Calculated properties

We ran PET-OMat-S (machine-learned potential) on Pd9NiSb2 (space group P4/mmm) and found that its atomic volume is 16 Å^3/atom.